First-principles data

r2SCAN+rVV10 predicts that the (0001) surface of hexagonal (P-3m1) La2O3 (water chemical potential of -1.5 eV referenced to the isolated H2O molecule at 0 K, most stable termination found) (remark: not checked against measurements) has a surface energy of 0.97 J/m² and a water coverage of 0 H2O per nm².